{"compound": "the reaction NH3* → NH2* + H* on Ru(10-15) precovered with 1.2 dmbd per nm²", "system": "1.69 nm² cell, dmbd: 2,3-dimethylbutadiene", "method": "harmonic transition-state theory on optB88-vdW//rev-vdW-DF2", "remark": "the same calculation in rev-vdW-DF2 missed its lab check on clean surfaces' barriers; any barrier to entering the layer is left out", "log10 of the reactive sticking probability at 300 °C, assuming no blocking by the layer": 0.0}
{"compound": "GaP (F-43m) with C on 1.56% of the Ga sites (3.9×10²⁰ cm⁻³)", "system": "periodic array of neutral dopants, at the undoped r2SCAN lattice, no spin-orbit coupling", "method": "LAK on r2SCAN geometries", "remark": "not checked against measurements", "calculated E_g(doped) − E_g(undoped), taken between host-like band edges [eV]": -0.045}
{"compound": "bare Al(111)", "system": "band of the antisymmetric deformation of CH3 bonded to N (4 modes per cell) at the reacting site before the step SiMe3* → SiMe2* + Me* (earlier: SiMe3(NMe2) dissociates at its bond to NMe2), 1.1 nm² cell", "method": "r2SCAN+rVV10", "remark": "such values missed their lab check in r2SCAN+rVV10", "harmonic wavenumber of the lowest mode in the band [cm-1]": 1450, "harmonic wavenumber of the highest mode in the band [cm-1]": 1488}
{"compound": "heavily doped InSb (F-43m) with 6.25% substitution of In by Mg ([Mg] = 9.0×10²⁰ cm⁻³)", "system": "without spin-orbit coupling, r2SCAN+rVV10 cell size and shape kept as before doping, periodically spaced neutral dopants", "method": "LAK on r2SCAN geometries", "remark": "not checked against measurements", "carrier group velocity at the Fermi surface divided by that of the pristine host band, corrected for the array's zone folding": 0.95, "spectral weight of the band crossing E_F after unfolding [%]": 96, "Mg character of the band at the Fermi surface [%]": 0.6, "fraction of the band on the replaced host atom prior to doping, at the Fermi surface [%]": 1.4}
{"compound": "amorphous In-Ga-Zn oxide (In:Ga:Zn = 1:3:2)", "system": "O atom (of a hydroxyl; neighbours Zn at 2.07 Å (which has 4 O), In at 2.12 Å (5 O); H at 0.974 Å; 0.97 Å from the defect) at interstitial H (charge +1; as a hydroxyl; nearest metals Zn at 2.4 Å, Zn at 2.5 Å, In at 2.6 Å, Ga at 2.6 Å and In at 2.7 Å), 1 eV broadening, energy scale calibrated to ZnO's measured peak", "method": "LAK with a full core hole on r2SCAN geometries", "remark": "such values missed their lab check; a learned potential made the glass", "onset energy of the oxygen K-edge NEXAFS spectrum at the 0.25 Mb level [eV]": 533.50, "O K-edge XAS centroid (528–548 eV) [eV]": 538.88, "O K-edge XAS peak position (1st of 2 peaks) [eV]": 536.8, "O K-edge NEXAFS peak energy (2nd peak out of 2) [eV]": 538.8}
{"compound": "amorphous InGaZnO_x (In/Ga/Zn molar ratio 3/2/1)", "system": "O atom (neighbours Ga at 1.88 Å (which has 4 O), In at 2.22 Å (6 O), In at 2.23 Å (6 O), In at 2.35 Å (6 O)), quenched structure 1, no defects, broadening of 1 eV, energy axis shifted so the ZnO peak matches experiment", "method": "r2SCAN with half a core hole", "remark": "such values missed their lab check; a learned potential made the glass", "onset energy of the oxygen K-edge NEXAFS spectrum at the 0.25 Mb level [eV]": 532.02, "O K-edge XAS centroid (528–548 eV) [eV]": 538.39, "O K-edge XAS peak position (1st of 2 peaks) [eV]": 534.4, "O K-edge NEXAFS peak energy (2nd peak out of 2) [eV]": 538.5}
{"compound": "AlAs", "space_group": "F-43m", "system": "under a constant hydrostatic pressure of 4 GPa, in shear on (111) along [11-2], other stresses relaxed, stress and strain counted from the hydrostatic state", "method": "r2SCAN", "strain enthalpy ΔH at shear strain γ = 42% [meV/atom]": 246.9, "strain enthalpy ΔH at shear strain γ = 45.5% [meV/atom]": 274.2}
{"compound": "2nd TS of Si-O scission in SiO2 wet etching (etchant HF, water solvent, cluster model Si(OH)3-OSi(OH)3)", "system": "no further explicit waters, etchant at 1 mol/L, associative path; at this point: Si-O breaks and H transfer", "method": "ωB97M-V/SMD//B3LYP-D4", "Si(central)–O(leaving) Wiberg index": 0.12, "IAO partial charge of the central Si [e]": 2.00, "intrinsic atomic orbital (IAO) charge of the departing oxygen [e]": -1.11}
{"compound": "amorphous oxide of In and Ga in the atomic ratio 2:1", "system": "O atom (bonded to 2 In and 1 Ga; to 3 In and 1 Ga without the defect; 2.47 Å from the defect) at interstitial H (charge -1; as a hydroxyl; nearest metals Ga at 2.3 Å, In at 2.4 Å, In at 2.5 Å, In at 2.7 Å and In at 2.8 Å)", "method": "HSE06 on r2SCAN geometries", "remark": "such values missed their lab check; a learned potential made the glass; it may ionize in a larger cell; metals trap two of the electrons, and in HSE06 such forms are almost never as stable as charge +1", "C_Q(¹⁷O) [MHz]": 3.69}
{"compound": "ZrSi2", "space_group": "Cmcm, orthorhombic", "system": "Ni diffusion via vacancies, Zr-site substitution with a V_Zr partner, c < a < b setting", "method": "PBEsol on r2SCAN geometries", "remark": "the same calculation in r2SCAN missed its lab check", "E_a for diffusion at constant c_v [eV]": 3.39}
{"compound": "β-Si3N4(0001) with 6.0 NH2/nm² and 6.0 NH/nm²", "system": "band of the bend of CH bonded to two C (the 7th highest in wavenumber of 9 such; one mode per cell) at the reacting site after the step N-H* + SiPh(OMe)3 → N-SiPh(OMe)2* + MeOH, cell area 1.5 nm²", "method": "r2SCAN+rVV10", "remark": "not checked against measurements; the product may have lower forms", "IR intensity per cell with the field normal to the surface [km/mol]": 0.4}
{"compound": "Al3Ir", "space_group": "P6_3/mmc, hexagonal", "system": "freestanding 1.93-nm-thick (0001)-oriented thin film, thickness 15 atomic layers, aluminum outermost on each face, cut 1.32 Å above the subsurface Al/Ir layer, 300 K, current flow in the [11-20] direction, resolved by atomic-sphere projection", "method": "r2SCAN", "remark": "magnetic here, unlike the bulk, perhaps spuriously", "proportion of the total ballistic conductance G_bal in atomic plane 1 from the top (a plane of aluminum) [%]": 5.1, "layer-resolved ballistic conductance fraction (layer 2 from the top, mixed Al–Ir plane) [%]": 22.2, "proportion of the total ballistic conductance G_bal in atomic plane 3 from the top (a plane of aluminum) [%]": 1.9, "proportion of the total ballistic conductance G_bal in atomic plane 4 from the top (a plane of aluminum) [%]": 1.1, "layer-resolved ballistic conductance fraction (layer 5 from the top, mixed Al–Ir plane) [%]": 12.0, "proportion of the total ballistic conductance G_bal in atomic plane 6 from the top (a plane of aluminum) [%]": 0.9}
{"compound": "InP", "system": "V(P)-S(P), charge +1, spin 1/2, about C1 symmetry, nucleus: In with 4 P at 2.55 to 2.56 Å, 4.23 Å from the atom with the most spin", "method": "r2SCAN on HSE06 geometries", "remark": "this charge is never the stable one", "net spin within the atom's Voronoi cell [electrons]": 0.017}
{"compound": "Zn substituting for Al near the a-Al2O3/a-InGa3Zn2O8 interface", "system": "a-Al2O3 side, 1.5 Å from interface 1, site with 4 O nearest neighbors", "method": "TASK", "remark": "one site in one model; shallow levels aren't counted", "stable charge q between the valence and conduction band edges of a-InGa3Zn2O8 [e]": -1}
{"compound": "SiMe3Cl adsorbed on AlN(0001), with three F for every four top Al atoms", "system": "non-dissociative adsorption, θ = 1.00 nm⁻²", "method": "r2SCAN+rVV10", "remark": "not checked against measurements; the slab has an unscreened polarization field; at best metastable, as a reacted form is lower in r2SCAN+rVV10; a bond of the surface opens", "adsorption energy, defined as E(adsorbate/surface) − E(surface) − E(free adsorbate) [eV]": -1.86}
{"compound": "alpha-Al2O3", "space_group": "R-3c, rhombohedral", "system": "Ge(Al)-C(Al), charge +1, spin 1/2, about C3 symmetry, nucleus: Al with 6 O at 1.88 to 1.96 Å, 2.75 Å from the atom with the most spin", "method": "HSE06", "remark": "the isotropic part lacks core polarization", "isotropic ²⁷Al HFCC [MHz]": -6.80, "²⁷Al anisotropic hyperfine constant b (A∥ = a + 2b) [MHz]": 1.58}
{"compound": "perovskite (BaTiO3)_8 containing 3 Ba-site La and 3 Ti-site Al", "system": "monoclinic Cm, one special quasirandom structure, stress-free, pseudocubic axes a ≤ b ≤ c", "method": "r2SCAN+rVV10", "remark": "this method missed its lab check; the cell is polar, so this may be a frozen ferroelectric's response", "a-axis soft-mode frequency [cm-1]": 135, "ω_soft (E ∥ b) [cm-1]": 62, "polar soft-mode frequency ω_SM along c [cm-1]": 62, "Δε_soft/ε_ion along a": 0.24, "soft-mode share of the b-axis lattice permittivity": 0.46, "soft-mode dielectric strength normalised to the sum over all polar phonons (E ∥ c)": 0.46}
{"compound": "β-Ga2O3", "space_group": "C2/m, monoclinic", "system": "Si(Ga)-Li(Ga), charge -1, at a 4-fold site of Ga and a 6-fold site of Ga, C1 symmetry, atom: the defect's Si, with 4 O as neighbours", "method": "r2SCAN", "ω_E (stiffest axis, all other atoms clamped) [cm-1]": 698, "ν̃_E (intermediate-stiffness axis, all other atoms fixed) [cm-1]": 621, "ν̃_E (softest axis, all other atoms fixed) [cm-1]": 596}
{"compound": "decomposition of Ta(CH3)3Cl2* to Ta(CH3)3Cl* + Cl* over silicon-terminated TaSi2(10-12) with preadsorbed iodine (6.5 atoms/nm²)", "system": "surface cell area 1.53 nm²", "method": "RPBE//rev-vdW-DF2", "remark": "the saddle has no imaginary mode on a rigid slab; the surface itself rearranges; the layer rearranges into a higher form than its reference, and a lower one may exist; the search may have missed a lower arrangement of the layer; the saddle is mainly another motion than the bond's breaking", "transition-state energy referenced to the vapor-phase reactant [eV]": 2.99}
{"compound": "cubic Y2O3", "space_group": "Ia-3, cubic", "system": "Hf(Y)-Ca(Y), charge -1, spin 1/2, on the Y site with 6 O at a mean 2.28 Å and the Y site with 6 O at a mean 2.28 Å, about C1 symmetry, nucleus: Y with 6 O at 2.24 to 2.38 Å, 3.79 Å from the atom with the most spin", "method": "r2SCAN on HSE06 geometries", "remark": "hardly checked against measurements for such a metal; the orbital term is left out, and may be large; the isotropic part lacks core polarization", "isotropic HFCC of ⁸⁹Y [MHz]": -18.1, "⁸⁹Y dipolar hyperfine coupling constant T (A∥ = A_iso + 2T) [MHz]": -2.78}
{"compound": "solid Ir(C5Me5)(cod)", "system": "hypothetical molecular crystal isostructural with its cobalt counterpart, space group P21/c, 4 formula units per primitive cell", "method": "PBE0-D4//rev-vdW-DF2", "remark": "the same calculation in rev-vdW-DF2 missed its lab check on differences between like compounds; melting and decomposition are ignored; this method overstates metal-organics' vapor pressures, on average over tenfold", "base-10 logarithm of the vapor pressure in Pa at 25 °C": 0.2, "base-10 logarithm of the vapor pressure in Pa at 75 °C": 2.5, "base-10 logarithm of the vapor pressure in Pa at 125 °C": 4.2, "base-10 logarithm of the vapor pressure in Pa at 175 °C": 5.6, "temperature at which the vapour pressure of the solid reaches 1 Torr [K]": 339}
{"compound": "an extra Sn atom in amorphous ZrO2", "system": "charge +2, Fermi level at mid-gap, mean over cells' lowest sites", "method": "PBEsol on r2SCAN geometries", "remark": "not checked against measurements; a learned potential made the glass", "incorporation energy with respect to bulk Sn [eV]": -0.11, "solution energy relative to a free Sn atom [eV]": -3.68}
{"compound": "a free-standing (001) film of 6 cation layers cut from antipolar orthorhombic (Pbca) Hf0.5Zr0.5O2", "system": "indexed on a 10.0 × 5.2 × 5.1 Å cell, Hf and Zr in alternate planes, with 5 H2O taken up on each face per 53 Å² cell", "method": "LDA on r2SCAN+rVV10 geometries", "remark": "the same calculation in r2SCAN+rVV10 missed its lab check; the bare film is only metastable", "binding energy per adsorbed H2O relative to the pristine film (negative for favorable binding) [eV]": -1.916}
{"compound": "amorphous In-Zn oxide (In:Zn = 1:5)", "system": "O atom (bonded to 3 In and 1 Zn; 3.56 Å from the defect) at an O vacancy with one H 3.5 Å away (charge -1; as H on metal; the missing O was bonded to 1 In and 3 Zn; the metals nearest to the vacant site are In at 1.6 Å, Zn at 1.9 Å, Zn at 2.6 Å, Zn at 2.6 Å and Zn at 3.0 Å)", "method": "r2SCAN", "remark": "such values missed their lab check; a learned potential made the glass; metals trap two of the electrons, and in HSE06 such forms are almost never as stable as charge +1; includes a lasting rearrangement of the glass", "C_Q(¹⁷O) [MHz]": -1.56, "quadrupolar asymmetry parameter η_Q": 0.78}
{"compound": "dissociation of Si2H6* into SiH3SiH2* and H* on the Si-terminated (112) surface of tetragonal WSi2 precovered with 14.5 Si/nm²", "system": "surface cell area 1.24 nm²", "method": "RPBE//rev-vdW-DF2", "remark": "not checked against measurements; the surface itself rearranges; the layer rearranges into a lower form than its reference; an adsorbed state may be short-lived; the search may have missed a lower arrangement of the layer", "surface reaction energy ΔE, each adsorbate in its own cell [eV]": -1.06}
{"compound": "reaction intermediate for cleavage of the Zn–S bond in Zn(OH)(H2O)2-SH (ZnS cluster model) by H3PO4 in aqueous solution", "system": "3 further explicit waters, etchant at 1 mol/L, a path on which the metal first binds the new group; at this point: with the bond whole and a new group other than water on the metal", "method": "ωB97M-V/SMD//B3LYP-D4", "Zn(central)–S(leaving) Wiberg index": 0.37, "IAO partial charge of the central Zn [e]": 1.48, "intrinsic atomic orbital (IAO) charge of the departing sulfur [e]": -0.77}
{"compound": "ScSi", "space_group": "Cmcm, orthorhombic", "system": "V(Sc)-C(i)", "method": "LAK + defect scattering theory", "remark": "not checked against measurements; only metastable, as the same atoms are lower as a pair; another form has nearly the same energy", "direction-averaged residual resistivity per atomic percent in the dilute limit [μΩ cm per at.%]": 71.4}
{"compound": "C on Si's site with added H near the interface of nitrided SiO2 on the polar faces of 4H-SiC", "system": "0.7 Å into the 4H-SiC from interface 1, the Si face, (0001), of 4H-SiC against nitrided SiO2", "method": "HSE06", "remark": "one site in one model; not checked against measurements", "energy gained by moving H from an interstitial site 4.9 Å into 4H-SiC to the bound site, E_F at the conduction-band edge of 4H-SiC [eV]": 2.29}
{"compound": "a shorted capacitor of polar (Pca21) ZrO2 (001) between Pd(111) electrodes", "system": "8 cation planes thick, fcc Pd strained to fit the film, abrupt single-domain model, polarization counted from cubic fluorite", "method": "HSE06 band edges on the r2SCAN+rVV10 line-up", "remark": "this method missed its lab check; the electrode is strained by up to 5.9%", "φ_Bn at the interface where P points from the electrode into the film [eV]": 2.56, "n-type Schottky barrier with polarisation pointing towards the interface [eV]": 3.24, "p-type SBH (polarization away from the interface) [eV]": 2.98, "p-type Schottky barrier with polarisation pointing towards the interface [eV]": 2.30}
{"compound": "Al on Ga's site near the interface of amorphous Al2O3 on amorphous InGaZnO4", "system": "2.2 Å into the amorphous InGaZnO4 from interface 1, at a site bonded to 5 O", "method": "HSE06", "remark": "one site in one model; a metastable level; includes a wider rearrangement of the stack; this method missed its lab check; includes rebonding", "Franck–Condon (vertical) transition level from charge +1 to 0, above E_v of a-InGaZnO4 [eV]": 3.13, "E_relax after vertical transition (+1 → 0) [eV]": 2.24, "mass-weighted distortion ΔQ (+1/0) [amu^½ Å]": 11.0}
{"compound": "missing O atom near the interface of an Al2O3 film on Ge(001)", "system": "at 0.6 Å from interface 2 into a-Al2O3 (bottom Ge(001) face / a-Al2O3), site bonded to 1 Al plus 2 Ge", "method": "HSE06", "remark": "one site in one model", "total spin magnetization in charge state -2 [μB]": 0.00, "minimum cross-vacancy Ge-Al distance, q = -2 [Å]": 3.40}
{"compound": "rutile GeO2", "system": "substitutional vanadium impurity at the Ge site, most favourable atomic arrangement for each defect charge", "method": "HSE06", "remark": "not checked against measurements", "defect relaxation volume for q = 0 [Å³]": 1.2}